DFT results

Crystal, Symmetry, System, Theory, Remark, Result, expt.
Al₃GaN₂P₂, "Cm, monoclinic", "point defect C_N (next to 3 Al and 1 Ga), 1/8 substitution", r2SCAN, -, a-axis lattice constant 13.15 Å; b-axis lattice constant 3.436 Å; lattice parameter c 5.952 Å; mean distance between the dopant and its 4 nearest neighbours 2.004 Å; atomic volume change ΔΩ/Ω0 -0.074 %, -
trimanganese silicide, "Pmmn, orthorhombic", -, PBEsol, doubtful, a-axis lattice constant 4.082 Å; b-axis lattice constant 5.029 Å; lattice parameter c 4.244 Å; density ρ 7.353 g/cm3; mean nearest-neighbour distance 2.421 Å; shortest interatomic distance 2.413 Å, "Mn3Si (low temperature form, Fm-3m): density 6.71 g/cm³ (pycnometry)"
Ga₃Fe₃Mn₂, "Pmmm, orthorhombic", -, r2SCAN, -, a-axis lattice constant 3.644 Å; b-axis lattice constant 3.689 Å; lattice parameter c 7.714 Å, -
tetragonal hafnia, -, "point defect Bi_Hf, 1/16 substitution", HSE06, -, a-axis lattice constant 3.591 Å; lattice parameter c 5.219 Å; mean distance between the dopant and its 4 nearest neighbours 2.157 Å; atomic volume change ΔΩ/Ω0 1.488 %, -
MgTa2O6, P42/mnm, "Se substituting for O (site 2 of 2), 1 in 24", HSE06, -, a-axis lattice constant 4.787 Å; lattice parameter c 9.299 Å; mean distance between the dopant and its 3 nearest neighbours 2.461 Å; atomic volume change ΔΩ/Ω0 3.970 %, -
Al₃Ni₂Ti, "P4/mmm, tetragonal", "point defect Ta_Ti, 1/4 substitution", PBEsol, -, a-axis lattice constant 2.844 Å; lattice parameter c 9.704 Å; mean distance between the dopant and its 12 nearest neighbours 2.826 Å; atomic volume change ΔΩ/Ω0 0.215 %, -
CuCoTi₂, "P4mm, tetragonal", -, PBEsol, -, a-axis lattice constant 3.028 Å; lattice parameter c 17.51 Å, -
Tl2Se5, -, "(010) film, about 12 Å thick", PBEsol, -, a-axis lattice constant 4.888 Å; b-axis lattice constant 9.261 Å; mean nearest-neighbour distance 2.614 Å; vertical distance between the top and bottom atoms 12.18 Å, -
CaCu4Si3, P4/mmm, "Pb substituting for Si (5-fold site), 1 in 12", r2SCAN, -, a-axis lattice constant 4.062 Å; lattice parameter c 7.598 Å; mean distance between the dopant and its 5 nearest neighbours 2.768 Å; atomic volume change ΔΩ/Ω0 3.476 %, -
Au₂CaGe₂, "Fmmm, orthorhombic", -, PBEsol, -, a-axis lattice constant 6.241 Å; b-axis lattice constant 6.293 Å; lattice parameter c 10.30 Å; density ρ 9.511 g/cm3; mean nearest-neighbour distance 2.684 Å; average bond length from Ge to its 5 closest atoms 2.566 Å, "Au2CaGe2 (ThCr2Si2 type, I4/mmm): density 9.58 g/cm³ (X-ray density, X-ray diffraction)"
VMo₃Se₃Te₅, "P3m1, trigonal", -, rVV10, -, a-axis lattice constant 3.516 Å; lattice parameter c 27.45 Å, -
Ni₁₂Pt₃Fe, "Fmmm, orthorhombic", -, r2SCAN, -, a-axis lattice constant 7.209 Å; b-axis lattice constant 7.212 Å; lattice parameter c 14.36 Å, -